Computed values

formula, space group, case, theory, remark, result
Ru8PbB9, R3m, far pair, SCAN, -, density of states within about 0.4 eV of the Fermi level 0.290 states/eV per atom
M-type O₄TaY, -, "Nb-for-Y substitution, 1/4 substitution", DFT-r2SCAN, doubtful, largest spin moment on one atom 1.219 μB
monoclinic Ba₄I₅Sb(100) surface, No. 12, 10.1 Å thick, DFT (LDA), -, ionization energy 4.34 eV
tetragonal CSi₇, No. 121, -, GFN1-xTB (tight binding), -, theoretical widest gap near the Fermi level 0.563 eV; theoretical gap between filled and empty levels 0.563 eV
tetragonal strontium zinc bismuth antimonide SrZnBiSb(100) surface, No. 139, 6.7 Å thick, SG4, -, work function 3.84 eV
TiNb2WAl12, Cmm2, "neutral H interstitial, 48-atom cell", HSE12s, -, density of states within about 0.4 eV of the Fermi level 0.136 states/eV per atom
Pd2PtNi5, Cmmm, -, DFT-PBEsol, -, mean distance from Pd to its 12 nearest neighbours 2.581 Å
tetragonal PdGa₄Al intermetallic, No. 140, -, rSCAN, -, density of states within about 0.4 eV of the Fermi level 0.215 states/eV per atom
rhombohedral zirconium titanium chromium nitride Zr₂Ti₂CrN₅, No. 160, "neutral vacant Ti site (site 1 of 2), pure-element reservoirs, 40-atom supercell", DFT-PBEsol, -, formation energy 4.08 eV
monoclinic LaCoAl intermetallic, No. 12, "(010) face, 4.4 Å thick", DFT-PBEsol, -, work function 2.27 eV
rhombohedral CsNa₂Bi intermetallic, No. 166, "neutral vacant Cs site, 32-atom supercell", r2SCAN+D4, -, theoretical widest gap near the Fermi level 0.463 eV; theoretical gap between filled and empty levels 0.000 eV
monoclinic Ti₂TaMo₆ intermetallic, No. 12, "(001) face, 8.2 Å thick", vdW-DF2, doubtful: it includes the strain energy of another functional's geometry, surface energy 2.35 J/m²
A15 Mo₃Sn, No. 223, "Lu-for-Mo substitution, 1/24 substitution", HSE12, -, density of states within about 0.4 eV of the Fermi level 0.406 states/eV per atom
monoclinic aluminum niobium oxide AlNbO₄, No. 13, "neutral vacant O site (next to 2 Al and 1 Nb), pure-element reservoirs, 48-atom supercell", DFT (LDA), doubtful: it includes the strain energy of another functional's geometry, formation energy 6.14 eV
tetragonal lead cadmium selenide PbCd₃Se₄, No. 121, -, DFT-PBEsol, -, bulk modulus 47 GPa
triclinic Au₃La₆Pd₉Sb₁₀Si₂, No. 1, middle one of the dopant pairs, DFT-HSE06, doubtful: it includes the strain energy of another functional's geometry, interaction energy of the pair (negative for attraction) -0.027 eV
tetragonal RhAu₈ intermetallic, No. 139, -, vdW-DF3-opt1, -, density of states within about 0.4 eV of the Fermi level 0.583 states/eV per atom
rhombohedral calcium indium tin oxide CaIn₂SnO₆, No. 146, "neutral Ca interstitial, 30-atom supercell", DD-r2SCANH, doubtful, theoretical widest gap near the Fermi level 1.739 eV
Ni3Fe5, Cmmm, -, DFT-r2SCAN, doubtful: it relaxed to a cell whose proportions differ from the given one's by over 8%, density of states within about 0.4 eV of the Fermi level 0.675 states/eV per atom; spin polarisation near the Fermi level -61.05 %; highest zone-centre vibration of the computed cell 311.6 cm⁻¹; largest spin moment on one atom 2.977 μB
SrPd₂InSn intermetallic, -, "(100)-cut slab, thickness t ≈ 9 Å (ordered-cell indices), Ge substitution at the outermost Sn sites", DFT-PBEsol, -, mean distance to the nearest neighbour 2.669 Å; height between the outermost atoms 7.211 Å; distance from a replaced site to the nearest atom of the rest of the film 2.438 Å
Nb3W3Mo2, Immm, "(010) surface, 9.0 Å film", optB88-vdW, -, density of states within about 0.2 eV of the Fermi level 0.759 states/eV per atom
rhombohedral Mg₄Pt₂Ag intermetallic, No. 166, "(0001) face, 14.2 Å thick", DFT-HSE06, -, theoretical band gap 0.00 eV
tetragonal NiPdRu₂Sn₄Ta₄, No. 82, -, DFT-r2SCAN, -, formation energy -0.29 eV per atom
orthorhombic tantalum iridium silicide TaIrSi, No. 62, "Zr-for-Ta substitution, 1/8 substitution", DFT-r2SCAN, -, lattice constant a 6.417 Å; lattice constant b 3.802 Å; lattice constant c 7.290 Å; mean distance from the doped site to its 15 nearest neighbours 2.977 Å; change in volume per atom 1.033 %